Computed values

Within r²SCAN, orthorhombic Na3ZrF8 [Cmcm] is found to have an electrons per atom (filled shells, Zr 4d) of 1.5, a band centre from the valence band top (filled shells, Zr 4d) of -2.02 eV, an electrons per atom (filled shells, F 2p) of 5.6 and a band centre from the valence band top (filled shells, F 2p) of -0.97 eV. Tl2UTe2O8 [P-1] was studied in r²SCAN, where its bulk over shear modulus equals 1.43, its longitudinal sound speed equals 2.37 km/s, its transverse sound speed equals 1.43 km/s, its mean sound speed equals 1.58 km/s, its Debye temperature equals 177 K and its minimum lattice thermal conductivity equals 0.41 W/(m K). Within r²SCAN, rhombohedral Bi2HgPdO6 [R3] is found to have a mean Bader basin volume (Bi) of 18.5 Å³, a mean Bader basin volume (Hg) of 17.9 Å³, a mean Bader basin volume (Pd) of 11.5 Å³ and a mean Bader basin volume (O) of 12.5 Å³. orthorhombic Nb14IrPd [Cmmm] was studied in r²SCAN, where its states at the Fermi level equals 0.91 per eV per atom. triclinic C10H22 [P-1] was studied in r²SCAN+rVV10, where its elastic constant (C11) equals 17.6 GPa, its elastic constant (C12) equals 3.0 GPa, its elastic constant (C13) equals 6.8 GPa, its elastic constant (C22) equals 17.6 GPa, its elastic constant (C23) equals 5.4 GPa and its elastic constant (C33) equals 34.5 GPa. Within r²SCAN, CeEr3S6 [P21/m] (remark: 4f levels left out; 4f moments left out) is found to have a gap slope with pressure of -67.8 meV/GPa, a calculated gap slope with log volume of 5.26 eV, a calculated least direct gap slope with log volume of 5.42 eV, a log moment slope with log volume of 0.13 and a hydrostatic bulk modulus of 77.5 GPa. LaHfZrN3 [P21/m] was studied in r²SCAN, where its energy of formation equals -1.76 eV per atom. Within r²SCAN, monoclinic La3Ag4Zn2 [C2/m] is found to have a width of hyperbolic range of 0.00 eV and a mean interband ε2 from 800 to 2500 nm of 45. Within r²SCAN+U+rVV10, triclinic MoF4 [P1] is found to have an elastic constant (C45) of -0.3 GPa, an elastic constant (C46) of 0.7 GPa and an elastic constant (C56) of 0.1 GPa. Within r²SCAN, orthorhombic Mg2Au8In [Immm] is found to have a states at the Fermi level of 0.26 per eV per atom. Within r²SCAN, tetragonal Ti3Ru4Zn [P4/mmm] is found to have a colour CIELAB (L*) of 80, a colour CIELAB (a*) of -2, a colour CIELAB (b*) of -3 and a colour CIELAB (C*) of 3. Within HSE, monoclinic ZnC4N2S4O8F12 [P21/c] is found to have a calculated band gap of 7.63 eV. Within r²SCAN, tetragonal Nb5Si4 [P41212] is found to have a mean Bader charge (Nb) of 0.88 e and a mean Bader charge (Si) of -1.10 e. Within r²SCAN+U, monoclinic MnGaPaO5 [C2/c] is found to have an electron mass (at 4° from c) of 44 m_e. Within r²SCAN+rVV10, orthorhombic SrCuPuSe3 [Cmcm] is found to have an effective density of valence states at 300 K of 1.7e+19 per cm³, a distance to the next valence band of its spin of 0.27 eV and a distance to the valence top of the other spin of 0.93 eV. Within r²SCAN + SOC, tetragonal RbK2ZnH5 [I4/mcm] is found to have a r2SCAN gap with the coupling of 3.88 eV. Within r²SCAN+U, orthorhombic BaLa2CrO5 [Immm] is found to have an energy of formation of -3.12 eV per atom. monoclinic CsRbSiSe2S [C2/m] was studied in r²SCAN+rVV10, where its electron mass (at 20° from the normal to the bc plane) equals 0.74 m_e, its electron mass (along b) equals 1.2 m_e and its electron mass (at 20° from c) equals 3.9 m_e. orthorhombic Ba4B11O20F [Cmc21] was studied in HSE, where its calculated least direct gap equals 6.69 eV and its calculated band gap with spin-orbit coupling equals 6.70 eV. Within r²SCAN, Zr2Pd2Al [P4/mbm] is found to have an energy of formation of -0.69 eV per atom. Within r²SCAN, tetragonal Ba2PtZn3Ga4 [P-4m2] is found to have a field gradient Vzz (Ba) of 2.62 ×10²¹ V/m², a field gradient's asymmetry (Ba) of 0.13, a quadrupole coupling size (Ba) of 14.9 MHz and a highest NQR line (Ba) of 7.49 MHz. Within r²SCAN+rVV10, orthorhombic CsSrBr3 [Pnma] is found to have an electron density of states mass of 0.36 m_e, an effective density of conduction states at 300 K of 5.3e+18 per cm³, a distance to the next conduction band of 0.59 eV, a hole mass of 6.4 m_e, a hole density of states mass of 11 m_e and an effective density of valence states at 300 K of 9.4e+20 per cm³. Within r²SCAN, orthorhombic Zn5Ga2Al2 [Imma] is found to have a states at the Fermi level per eV per atom of its element (Zn 3d) of 0.012, a states at the Fermi level per eV per atom of its element (Ga 4s) of 0.14, a states at the Fermi level per eV per atom of its element (Ga 4p) of 0.30 and a states at the Fermi level per eV per atom of its element (Al 3p) of 0.31. triclinic BaCuCr2O8 [P-1] was studied in r²SCAN+U, where its energy above hull equals 35 meV/atom and its density equals 4.49 g/cm³.